Within r²SCAN+rVV10, a 180° domain wall on the (010) plane of Pca2_1 Hf0.750Ti0.250O2 (tetragonal pattern flipped at the wall, polar layers unshifted, local structure as in the Pbca phase, one random solid-solution snapshot, N = 168 sites) is found to have a unit-cell parameter a in the single-domain state of 5.210 Å, a lattice constant b (of a single domain) of 4.938 Å and a c_single-domain of 4.990 Å.
Sn-doped polar orthorhombic HfO2 (Pca2₁) with Sn on 6.25% of cation sites ((111) epitaxial film, -2% biaxial strain, alloy modeled by one Hf30Sn2O64 SQS) was studied in DFT-PBEsol (remark: not checked against measurements), where its lattice parameter a equals 5.187 Å, its lattice constant b equals 4.979 Å and its lattice constant c equals 5.011 Å.